First-principles data

The complex formed by a missing O atom and a missing Si atom (VO–VSi) in quartz (silicon(IV) oxide) (#154) (charge +1, spin 1/2, about C1 symmetry, nucleus: O with 2 Si at 1.59 to 1.64 Å, 3.52 Å from the atom with the most spin) was studied in DD-PBE0 on HSE06 geometries (remark: this charge is never the stable one), where its isotropic hyperfine parameter a for ¹⁷O equals -5.91 MHz, its anisotropic part b of the ¹⁷O hyperfine interaction (A∥ = a<sub>iso</sub> + 2b) equals -5.23 MHz, its ¹⁷O quadrupolar coupling constant C<sub>Q</sub> equals -5.43 MHz and its site spin magnetisation (Voronoi-cell integration) equals 0.025 electrons.
Within PBEsol on HSE06 geometries, Y substituting for Hf (YHf) in monoclinic hafnium(IV) oxide (#14) (charge +1, spin 1, about C1 symmetry, nucleus: O with 2 Hf at 2.04 to 2.25 Å and 1 Y at 2.27 Å, 2.81 Å from the atom with the most spin) (remark: a lower, rearranged state exists) is found to have an isotropic hyperfine parameter a for ¹⁷O of -17.4 MHz, an anisotropic part b of the ¹⁷O hyperfine interaction (A∥ = a<sub>iso</sub> + 2b) of -26.8 MHz, a ¹⁷O quadrupolar coupling constant C<sub>Q</sub> of -5.66 MHz and a site spin magnetisation (Voronoi-cell integration) of 0.440 electrons.